Simulation summary

formula  system  functional  remark  defect charge state with EF aligned to the electrode Fermi level [e]  Bader electron transfer from the defect to the electrode  shortest distance across the vacancy, Hf-Hf [Å]
an O vacancy in a stack of amorphous HfO2 between TiN(001) electrodes  9.2 Å from the electrode's outer plane at interface 1, in the amorphous HfO2, at a site bonded to 3 Hf, 8.6×10¹³ per cm²  r2SCAN  one site in one model  2  0.99  3.28